First-principles data

crystal & space group & case & functional & result \\
\hline
(110) Mn$_{2}$FeNi surface & P4/mmm & 4.0 Å film & r2SCAN & D(E) averaged from about 0.2 eV below to about 0.2 eV above E$_{F}$ 0.619 states/eV per atom; spin polarisation of the electronic states near the Fermi level -45.05 %; largest atomic spin magnetic moment 3.875 Bohr magnetons \\
PtSn2 & - & (111) film, about 11 Å thick, with In for the outermost Sn & PBE & D(E) averaged from about 0.2 eV below to about 0.2 eV above E$_{F}$ 0.444 states/eV per atom \\
(110) Ti$_{2}$CN surface & P4/mmm & 8.5 Å film & revPBE & D(E) averaged from about 0.2 eV below to about 0.2 eV above E$_{F}$ 0.244 states/eV per atom \\
4H-Ag & P63/mmc & (0001) surface, 11.7 Å film & PBE+D2 & D(E) averaged from about 0.2 eV below to about 0.2 eV above E$_{F}$ 0.285 states/eV per atom \\